Simulation summary

r²SCAN predicts that CaAuSi (No. 129) (at the lattice parameters of CaRhSi) has a ⟨d$_{NN}$⟩ of 2.722 Å and a mean bond length between the Au site and its 4 nearest neighbours of 2.578 Å.

r²SCAN gives B3 MgTe (at the lattice parameters of MnTe) a ⟨d$_{NN}$⟩ of 2.763 Å and a mean bond length between the Mg site and its 4 nearest neighbours of 2.763 Å.

GGA-PBEsol gives Cs2YbCl4 (I4/mmm) (+1.5% biaxial strain in the (001) plane, other dimensions held) a ⟨d$_{NN}$⟩ of 2.882 Å.

r²SCAN predicts that ordered SnS$_{0.8}$Te$_{0.2}$ (No. 12) (at the lattice parameters of Pb$_5$S$_4$Te) has a ⟨d$_{NN}$⟩ of 2.783 Å and a mean bond length between the Sn site and its 6 nearest neighbours of 3.053 Å.

HSE06 predicts that SrAgP (No. 194) (at the lattice parameters of BaAgP) has a ⟨d$_{NN}$⟩ of 2.876 Å and a mean bond length between the Sr site and its 12 nearest neighbours of 3.427 Å.

r²SCAN gives ordered Ta$_{0.5}$Nb$_{0.5}$Mo$_3$ (No. 123) (biaxially strained by +2% in the (100) plane, cell otherwise fixed) a ⟨d$_{NN}$⟩ of 2.775 Å, a minimum first-shell coordination distance d$_{min}$ of Nb of 2.776 Å and a d$_{max}$ from Nb to its first coordination shell of 2.809 Å.

r²SCAN gives SrCd$_2$O$_3$ (No. 65) (at the lattice parameters of SrCu$_2$O$_3$) a ⟨d$_{NN}$⟩ of 2.061 Å and a mean bond length between the Cd site and its 4 nearest neighbours of 2.019 Å.

r²SCAN gives CsNaMg$_2$Sb$_2$ (No. 164) (at the lattice parameters of CsNaCd$_2$Sb$_2$) a ⟨d$_{NN}$⟩ of 3.111 Å and a mean bond length between the Mg site and its 7 nearest neighbours of 3.001 Å.

r²SCAN predicts that MgSnPAs (No. 160) (at the lattice parameters of CdSnPAs) has a ⟨d$_{NN}$⟩ of 2.532 Å and a mean bond length between the Mg site and its 4 nearest neighbours of 2.583 Å.

r²SCAN gives CdZnTe2 (R3m) (+2.25% shear strain between [1-100] and [0001]) a ⟨d$_{NN}$⟩ of 2.696 Å, a minimum first-shell coordination distance d$_{min}$ of Te of 2.644 Å and a d$_{max}$ from Te to its first coordination shell of 2.827 Å.

r²SCAN predicts that Rb$_2$CdF$_2$I$_2$ (No. 139) (biaxially strained by -1.5% in the (001) plane, cell otherwise fixed) has a ⟨d$_{NN}$⟩ of 2.691 Å, a minimum first-shell coordination distance d$_{min}$ of Rb of 2.987 Å and a d$_{max}$ from Rb to its first coordination shell of 2.987 Å.

r²SCAN predicts that TiNbC$_2$ (No. 160) (at the lattice parameters of TiCrC$_2$) has a ⟨d$_{NN}$⟩ of 2.062 Å and a mean bond length between the Nb site and its 6 nearest neighbours of 2.137 Å.